- sodium copper arsenide (Na2CuAs) [Cmcm], neutral copper vacancy, 32-atom cell, from the pure elements: r2SCAN E_form 1.0 eV
- barium chromate (0 0 1) [Cmcm], 11.9 Å film: HSE06 valence band maximum below the vacuum level 7.9 eV
- Ba2Y2Ge2O [I4/mmm]: optB88-vdW calculated band gap 0.0 eV
- C6Si3Ta2Ti [P3m1], nitrogen replacing carbon (site 5 of 6), 1 in 18: AM05 electronic density of states near the Fermi level (within about 0.4 eV) 0.317 states/eV per atom
- SrPd2GaSi [P4/nmm]: PBEsol lowest optical-branch frequency at the BZ center (negative for an imaginary mode) 70.57 cm-1
- Fe-Ir-Rh-Pd compound FeIrRhPd [P4mm]: LDA electronic density of states near the Fermi level (within about 0.4 eV) 1.249 states/eV per atom, largest atomic spin magnetic moment 2.594 μB
- strontium platinum zinc germanide (Sr2PtZn3Ge4) [P-4m2], neutral antisite platinum on the germanium sublattice (site 1 of 3), 30-atom cell, from the pure elements: r2SCAN E_form -0.9 eV
- scandium molybdenum nitride (Sc3MoN4) [P2/c], (0 1 0) surface, 12.4 Å film: HSE06 calculated smallest direct gap 0.300 eV
- ordered Cd0.4Hg0.6Se0.4Te0.5S0.1 [Pm]: PET-OMat-S (machine-learned potential) formation enthalpy -0.3 eV per atom
- calcium magnesium palladium antimonide (Ca2MgPd4Sb3) [P-4m2], neutral palladium vacancy (site 1 of 3), 30-atom cell, from the pure elements: MACE-MPA-0 (machine-learned potential) E_form 1.1 eV
- chromium disilicide [Fddd], neutral antisite silicon on the chromium sublattice, 36-atom cell, Si-rich: PBEsol E_form 3.3 eV
- Ta-Au-Al compound Ta2AuAl [P4mm], (1 1 0) surface, 6.0 Å film: TASK (remark: doubtful) electronic density of states near the Fermi level (within about 0.2 eV) 0.511 states/eV per atom
- Nb9SeTe17 [Cm]: PBEsol electronic density of states near the Fermi level (within about 0.4 eV) 0.415 states/eV per atom
- manganese aluminum, (100)-oriented film, about 8 Å thick (on the ordered crystal's own axes), with Sn for the outermost Al: HSE06 calculated band gap 0.0 eV
- HfTi2Zn3 [P4/mmm]: PET-OMat-S (machine-learned potential) (remark: without LO-TO splitting) top zone-centre optical mode 240 cm-1
- Y-Co-Ga compound YCo4Ga8 [I4/mmm], neutral hydrogen interstitial defect, 26-atom cell, from the pure elements: N12 (remark: doubtful: it includes the strain energy of another functional's geometry) E_form 0.2 eV
- Sr-Au-Bi compound SrAuBi [F-43m], (1 1 0) surface, 10.0 Å film: HSE06 (remark: doubtful) calculated band gap 0.3 eV
- ClIPb [P3m1], free-standing 2D crystal, 3 layers: MS0 (remark: doubtful) valence band maximum below the vacuum level 6.5 eV
- Ga4P3Sb [Cm]: SevenNet-l3i5 (machine-learned potential) mean atomic volume 23 Å3/atom
- niobium vanadium oxide (NbVO5) [Pmn21]: r²SCAN+D3(BJ) (remark: doubtful: the cell and its end members may not have kept one structure) energy of mixing ΔE_mix (reference states: V2O5 and Nb2O5, both in space group Pmmn) 22.30 meV per atom
- AuCu2NiSn2 [C2/m], (100) surface, 6.5 Å film: PBEsol (remark: doubtful) electronic density of states near the Fermi level (within about 0.2 eV) 0.602 states/eV per atom
- thallium triiodide (0 0 1) [Pnma], 19.1 Å film: HSE06 valence band maximum below the vacuum level 6.8 eV
- gadolinium copper germanide (GdCu2Ge2) [I4/mmm], (1 0 0) surface, 6.0 Å film: HSE03 net magnetic moment μ 1.5 μ_B/atom
- Cl4ORe [I4], neutral chlorine vacancy, 30-atom cell: HISS calculated maximum gap around the Fermi energy 2.193 eV, calculated E_LUMO − E_HOMO 2.193 eV, total spin magnetic moment of the cell 6 μB, largest atomic spin magnetic moment 0.810 μB
- ordered Cd0.2Hg0.8Se0.2Te0.8 (0 1 0) [Imm2], 9.1 Å film: LDA CBM depth below vacuum 4.5 eV
- MoPt2Cu [P4/mmm]: OFR2 electronic density of states near the Fermi level (within about 0.4 eV) 0.607 states/eV per atom
- ordered Mg0.25Cd0.5Zn0.25S [R3m], neutral sulfur vacancy (next to 3 Mg and 1 Zn), 32-atom cell, from the pure elements: r2SCAN E_form 4.5 eV
- ordered Ba0.5Sr0.5Ge [Pmc21], lanthanum replacing barium, 1 in 8: vdW-DF2 electronic density of states near the Fermi level (within about 0.4 eV) 0.495 states/eV per atom
- Ba5Ga2Sb [Fmmm], neutral Sb vacancy, 32-atom cell, from the pure elements: PBEsol E_form 3.1 eV
- strontium vanadium oxide (SrV2O5) [Pmmn], iron replacing vanadium, 1 in 8: r2SCAN cell parameter a 3.696 Å, b lattice parameter 11.23 Å, unit cell dimension c 5.117 Å, mean dopant–nearest-neighbour distance 1.764 Å, ΔV_atom/V_atom -0.080 %
- CI2Y2 [P-3m1], free-standing 2D crystal, 3 layers: HSE12s+SOC electron band mass 0.35 m₀
- RbCrC2O6 [R-3], Si substituting for C, 1 in 8: HSE06 substitutional energy -2.1 eV